DFT results

A surface Hf atom (bonded to 6 O, and to O of the adsorbate; 1.6 Å below the adsorbate-free surface's top heavy atom) beside the adsorbed product of the step O-H* + VOCl3 → O-VOCl2* + HCl on hydroxylated monoclinic HfO2(-111), with 2.3 terminal OH and 2.3 bridging OH per nm² (coverage 0.76 per nm²) was studied in PBEsol ΔSCF on r²SCAN+rVV10 geometries (remark: its lab check passed, but had no case like this; its calibration, in a metal, may not carry over; the product may have lower forms; less sure for a transition metal in a compound), where its Hf 4f7/2 binding energy (referenced to the vacuum level of the adsorbate-free surface, calibrated to one measured line) equals 21.08 eV.